Q: What does r²SCAN give for tetragonal EuMg2H6 [P4/mmm]?
A: The G-modulus is 26.7 GPa and the Young modulus is 67 GPa.

Q: What does r²SCAN give for Ce2Rh3Si [R-3m]?
A: The G-modulus is 48 GPa and the Young modulus is 131 GPa.